First-principles data

crystal & system & method & shortest O-Ir distance from the solute [Å] & Bader charge of the O solute [e] & Voronoi volume of the O solute [Å³] \\
\hline
O-doped Σ7 (321)[-111] symmetric tilt grain boundary in fcc Ir & most stable site, solute coverage of 1 atom per 0.83 nm² & r2SCAN & 1.97 & -0.82 & 15.1 \\